Simulation summary

We ran r²SCAN ΔSCF on HSE06 geometries on an added P atom (bonded to 1 O at 1.65 Å and 2 Si at 2.30 to 2.31 Å; 0.5 Å into the Si from the interface) at a Si dangling bond (backed by two Si and one O) with P in place of the Si (charge 0; 0.5 Å into the Si from the interface) in a stack of Al2O3 film on the Si(001) substrate (remark: atoms' shifts narrowly missed their lab check; one small model of the interface) and found that its Si-VBM-referenced P 2p3/2 binding energy Eb with single-line calibration to experiment is 129.73 eV.